Computed values

compound	symmetry	system	theory	remark	result
Pr2Pt3	Cmce	-	r2SCAN	4f moments left out	net magnetization 0.00 μB/atom
CuSbTe2	Pnma	(015) surface	r2SCAN+rVV10	-	surface energy 0.37 J m-2
HfZr4N	C2/c, #15	-	r2SCAN	-	compression modulus 121 GPa
SrLa17Sc6O36	P1, #1	-	HSE06	the magnetic order is undecided	max. atomic moment 0.46 μB; saturation magnetization 0.01 T
cubic YSn3	-	-	r2SCAN	-	crystal density 7.12 g cm⁻³; decomposition energy ΔE_d (compound minus competing phases) 80 meV/atom; atomisation energy per atom 3.85 eV per atom; DOS(E_F) 0.60 per eV per atom
Ta3Si2N	P4_132, #213	-	r2SCAN	-	net magnetization 0.00 μB/atom
BaSr15O16	Im-3m, #229	-	r2SCAN+rVV10	-	compression modulus 95 GPa
Ti2WO6 (11-1)	P-31m, #162	-	r2SCAN+U+rVV10	-	surface energy 1.34 J m-2